Simulation summary

rhombohedral AcSb5O12 (R-3m) was studied in DFT-r2SCAN, where its d_NN(Sb–O) equals 1.97 Å and its d_NN(Ac–O) equals 2.72 Å. MgNi2Ge (Cmcm) was studied in DFT-r2SCAN, where its cell volume per atom equals 13.5 Å³ per atom. Within DFT-r2SCAN, triclinic RbCuUS4 (P-1) is found to have a Bader volume averaged over Rb sites of 28.4 Å3, a Bader volume averaged over Cu sites of 12.8 Å3, a Bader volume averaged over U sites of 18.3 Å3 and a Bader volume averaged over S sites of 27.4 Å3. triclinic ScPSe2S2 (P-1) was studied in r2SCAN+rVV10, where its hole mass along an axis tilted 14° from [1−1−1] equals 1.0 m_e, its hole mass along an axis tilted 25° from [11−1] equals 1.5 m_e and its hole mass along an axis tilted 20° from [101] equals 4.7 m_e. Within r2SCAN+U+rVV10, monoclinic FeGa2Cl8 (C2/c) is found to have a mean combined spin moment of each Fe atom and the polarization it induces of 4 Bohr magnetons. cubic Cs4CaGe3Br12 (Im-3m) was studied in r2SCAN+rVV10, where its germanium electric field gradient (EFG) asymmetry parameter equals 0.00, its magnitude of e²qQ/h at the Ge site equals 6.70 MHz and its highest-frequency Ge NQR line equals 1.12 MHz. monoclinic Tl4SnS4 (P21/c) was studied in r2SCAN+rVV10, where its electron effective mass equals 0.68 m_e. tetragonal NiIn6 (P4/mmm) was studied in DFT-r2SCAN, where its σ_abs/V for a small spherical nanoparticle in water at λ = 400–700 nm equals 8.0 μm²/μm³ and its σ_abs/V for a small spherical nanoparticle in water at λ = 700–1350 nm equals 1.8 μm²/μm³. GdSn2 (Cmcm) was studied in DFT-r2SCAN, where its bulk modulus B_0 equals 61 GPa. Rb2SnBr4 (Cmmm) was studied in r2SCAN+rVV10, where its theoretical E_g^dir equals 3.20 eV and its bandgap calculated with spin–orbit coupling (SOC) equals 2.81 eV. Within DFT-r2SCAN, monoclinic CdScF5 (C2/c) is found to have an electron effective mass of 0.66 m_e. Within DFT-r2SCAN, hexagonal TbZnSn (P63/mmc) is found to have a ρλ along the worst axis of 91.1 ×10⁻¹⁶ Ω m².